First-principles data

AsI3 (arsenic(III) iodide), Cd_As in a sheet, 1 in 8 | LDA (remark: doubtful) | total spin magnetic moment of the cell 0.929 Bohr magnetons
GaBSb2 [P-4m2], B_i×, 32-atom cell | r2SCAN | total spin magnetic moment of the cell 1.017 Bohr magnetons | maximum local spin moment 0.145 Bohr magnetons